At the hybrid DFT (HSE06) level, the (001) surface of La2NiAu2 in C2/m (10.5 Å film) (remark: doubtful: it includes the strain energy of another functional's geometry) shows a γ_surf of 0.85 J/m^2.

At the OFR2 level, MnCo4Ga3 in R-3m shows an electronic DOS in a window of about ±0.4 eV centered on the Fermi energy of 0.592 states/eV per atom and a maximum spin magnetic moment on a single atom of 3.034 μ_B.

At the DFT (r2SCAN) level, ordered Hf₁.₅Zr₂.₅C₂SO in Pm shows an average distance from Zr to its 3 nearest neighbors of 2.292 Å and an average distance from Hf to its 3 nearest neighbors of 2.264 Å.

At the DFT (r2SCAN) level, an AgBr₃(112̄0) slab in R3̄m (4.2 Å thick film) shows a γ_surf of 0.08 J/m^2.

At the MACE-MPA-0 (machine-learned potential) level, Mn substituting for Co in Y2RuCo in P4/mmm (1 in 8) shows a substitutional energy of 0.43 eV.

According to PBEsol+SOC, MnNiSe2 in P-3m1 (remark: doubtful) has a magnetic moment per atom of 0.76 μB/atom.

At the hybrid DFT (HSE06) level, an In₂Se(001) slab in Cmcm (6.0 Å thick film) (remark: doubtful: it includes the strain energy of another functional's geometry) shows a γ_surf of 0.22 J/m^2.

At the DFT (PBEsol) level, Lu₈CNO₆ in Fm3̄m shows a heat of formation of -2.51 eV atom⁻¹.

According to r2SCAN+SOC, Zr10AlSn5 in Amm2 (far pair) (remark: doubtful: it includes the strain energy of another functional's geometry) has a pairwise interaction energy ΔE_int (positive = repulsive) of 0.034 eV.

At the DFT (PBEsol) level, the Hf_{Ca} defect in CaLaIr in Pnma (on 1 of 8 sublattice sites) shows a substitutional energy of 0.56 eV.

At the r2SCAN+SOC level, Ge3Si13 in P1 shows a calculated maximum bandgap in the neighbourhood of the Fermi energy of 0.600 eV and a calculated energy gap between occupied and unoccupied states of 0.600 eV.

At the MACE-MPA-0 (machine-learned potential) level, Au2Rh2Ge2Se5S3 in Cm shows a transverse acoustic velocity v_T in polycrystalline form of 1.898 km/s and an elastic-constant Debye temperature T_D of 230.6 K.

According to r2SCAN+rVV10, a two-dimensional (2D) nanosheet of Na₂TcI₆ in R3̄ (2-layer) has a work function Φ of 6.11 eV.

At the vdW-DF-cx level, a CaMg₄Au₂(001) slab in P4₂/mnm (8.9 Å thick film) shows a work function Φ of 3.07 eV.

According to hybrid DFT (HSE06), the Mg_{Si} defect (9-fold site) in Nb₅Si₃ in Fmmm (on 1 of 12 sublattice sites) has a substitutional energy of 3.49 eV.

According to BEEF-vdW, a Ba₈Pt₃Pd₂(110) slab in C2/m (7.6 Å thick film) (remark: doubtful: it includes the strain energy of another functional's geometry) has a γ_surf of 0.42 J/m^2.

At the optB86b-vdW level, a V₂WSi₆(001) slab in C222 (6.4 Å thick film) shows a calculated VBM–CBM gap of 0.00 eV.

According to mBEEF, a TaRh₂Ni(100) slab in I4/mmm (3.9 Å thick film) (remark: doubtful: it includes the strain energy of another functional's geometry) has a γ_surf of 2.40 J/m^2.

At the DFT (r2SCAN) level, the (100) surface of LaPdZnGe2 in I-4m2 (8.4 Å film) shows a work function Φ of 3.85 eV.

At the DFT (r2SCAN) level, a Sc₄Rh₂AuCu(101̄0) slab in R3̄m (4.0 Å thick film) shows an average nearest-neighbour interatomic distance of 2.579 Å, a film thickness t from the outermost nuclear positions of 3.000 Å and a minimum atomic pair distance r_min of 2.402 Å.

According to DFT (PBEsol), the Te_{Se}⁰ defect in Rb₃NbSe₃Te in R3m (32-atom cell, chemical potentials of the pure elements) has a formation energy E_f of 0.68 eV.

At the AM05 level, a La₃In₂Ge(101̄0) slab in P3̄m1 (18.6 Å thick film) shows a work function Φ of 2.59 eV.

At the HISS level, a Ti₄Nb₃(110) slab in I4/mmm (6.9 Å thick film) shows a work function Φ of 4.66 eV.

At the DFT (PBEsol) level, the (010) surface of CuCdAlTe3 in Cm (4.3 Å film) shows a γ_surf of 0.31 J/m^2.